| Compound | Symmetry | System | Method | Remark | Result |
|---|---|---|---|---|---|
| CoH$_{3}$Sc | Cmcm, #63 | neutral Vac$_\text{H}$ center (4-fold site), 40-atom cell | HSEsol | - | density of states within about 0.4 eV of the Fermi energy 0.113 states/eV per atom |
| Ti4CrAlN2 | P-6m2 | - | DFT (PBEsol) | - | density of states within about 0.4 eV of the Fermi energy 0.662 states/eV per atom; spin polarisation in the vicinity of the Fermi level -7.52 %; maximum spin magnetic moment on a single atom 2.190 μ_B |
| AgGa$_{2}$Sc$_{4}$Zn | R$\bar{3}$m, #166 | Ti$_\text{Sc}$ center (8-fold site), 1 in 16 | HSE06 hybrid DFT | - | density of states within about 0.4 eV of the Fermi energy 0.442 states/eV per atom; spin polarisation in the vicinity of the Fermi level -4.88 %; maximum spin magnetic moment on a single atom 1.439 μ_B |
| LaY14Zr | P4/mmm | neutral Y vacancy (site 5 of 5), 32-atom cell | HISS | - | density of states within about 0.4 eV of the Fermi energy 1.312 states/eV per atom |
| Mg7Sb | Fm-3m | Cd substituting for Mg (next to 12 Mg), 1 in 28 | HSE06 hybrid DFT | - | density of states within about 0.4 eV of the Fermi energy 0.299 states/eV per atom |
| TiCoSi | P-62m | In substituting for Ti, 1 in 9 | r2SCAN+SOC | doubtful: the average over energy may be far from the value at the Fermi level itself, and can even change the other way | density of states within about 0.4 eV of the Fermi energy 0.646 states/eV per atom |
| Mo2Ga2C | P63/mmc | - | HISS | - | density of states within about 0.4 eV of the Fermi energy 0.298 states/eV per atom |
| BBa$_{2}$Pd$_{6}$Sb | C2/m, #12 | neutral Vac$_\text{Ba}$ center, 30-atom cell | r2SCAN+SOC | - | density of states within about 0.4 eV of the Fermi energy 0.474 states/eV per atom |
| Ni7Ag2 | P-31m | - | DFT-LDA | - | density of states within about 0.4 eV of the Fermi energy 1.517 states/eV per atom; spin polarisation in the vicinity of the Fermi level -59.12 %; maximum spin magnetic moment on a single atom 0.577 μ_B |
| Co$_{3}$CuPd$_{2}$Se$_{8}$ | R3m, #160 | - | r2SCAN meta-GGA | - | density of states within about 0.4 eV of the Fermi energy 0.400 states/eV per atom |
| Co$_{2}$CuRu | I$\bar{4}$m2, #119 | - | r2SCAN meta-GGA | - | density of states within about 0.4 eV of the Fermi energy 0.572 states/eV per atom; spin polarisation in the vicinity of the Fermi level -32.14 %; maximum spin magnetic moment on a single atom 2.090 μ_B |
| La$_{2}$Si$_{2}$TiZr | P$\bar{4}$m2, #115 | - | SCAN+rVV10 | - | density of states within about 0.4 eV of the Fermi energy 1.110 states/eV per atom; excess enthalpy over a mechanical mixture of P4/nmm LaZrSi and P4/nmm LaTiSi 6.945 meV per atom |
| HfMoSn<sub>3</sub>Se<sub>10</sub> | #8 | - | rVV10 | - | density of states within about 0.4 eV of the Fermi energy 0.409 states/eV per atom |
| monoclinic W₃ReS₂Se₆ | Pm | V_Se⁰ (site 1 of 6), supercell of 24 atoms | optB88-vdW | doubtful: the cells may differ in a second way, such as a distortion that only some of them made, so their differences needn't come from the stated change | density of states within about 0.4 eV of the Fermi energy 0.271 states/eV per atom |
| Mg14NiSn | P-6m2 | neutral Ni-on-Mg antisite (next to 10 Mg, 1 Ni and 1 Sn), 32-atom cell | DFT-LDA | - | density of states within about 0.4 eV of the Fermi energy 0.358 states/eV per atom |
| CuGa$_{4}$Pd$_{3}$Y$_{2}$ | P$\bar{4}$m2, #115 | - | HSE06 hybrid DFT | - | density of states within about 0.4 eV of the Fermi energy 0.456 states/eV per atom |